Calculated properties

formula, functional, remark, n-type Schottky barrier [eV], p-type Schottky barrier [eV]
V3B2(100)/FeP2(001), r2SCAN+rVV10 with HSE06 band edges, this method failed a lab check: a barrier's change between two metals on one substrate, 0.75, 0.87
TiB on GaP(001), r2SCAN with HSE06 band edges, this method failed its lab check, 1.02, 1.21
ErSi on 3C-SiC(110), r2SCAN with HSE06 band edges, this method failed its lab check; 4f levels left out, 0.51, 1.71
Fm-3m ZrN(100) on Pnma GeS(100), r2SCAN+rVV10 with HSE06 band edges, this method failed a lab check: a barrier's change between two metals on one substrate, 0.35, 1.33